Simulation summary

According to rev-vdW-DF2, the bond-breaking step that turns adsorbed AlCl₂I into adsorbed AlClI plus chlorine adatom on Al/Sc-terminated Al₃Sc(111) has a Al-Cl distance in the transition state (breaking bond) of 2.82 Å, a magnitude of the transition state's imaginary frequency (rigid slab) of 78 cm-1, a net Bader charge on the adsorbate in the transition state of -1.26 e and a zero-point correction to the forward barrier of -0.02 eV. According to rev-vdW-DF2, the bond-breaking step that turns adsorbed AlClI₂ into adsorbed AlI₂ plus chlorine adatom on Al/Co-terminated CoAl(110) has a Al-Cl distance in the transition state (breaking bond) of 3.06 Å, a magnitude of the transition state's imaginary frequency (rigid slab) of 33 cm-1, a net Bader charge on the adsorbate in the transition state of -0.16 e and a zero-point correction to the forward barrier of -0.02 eV. At the rev-vdW-DF2 level, the reaction Al(N(CH3)2)3Cl* → Al(N(CH3)2)3* + Cl* on Al-terminated RuAl(100) shows a Al-Cl distance in the transition state (breaking bond) of 2.68 Å, a magnitude of the transition state's imaginary frequency (rigid slab) of 47 cm-1, a net Bader charge on the adsorbate in the transition state of -1.41 e and a zero-point correction to the forward barrier of -0.05 eV. At the rev-vdW-DF2 level, the elementary step AlCl₃* + * → AlCl₂* + Cl* on Al₃Ti(110) with Al termination shows a Al-Cl distance in the transition state (breaking bond) of 3.10 Å, a magnitude of the transition state's imaginary frequency (rigid slab) of 72 cm-1, a net Bader charge on the adsorbate in the transition state of -1.46 e and a zero-point correction to the forward barrier of -0.01 eV.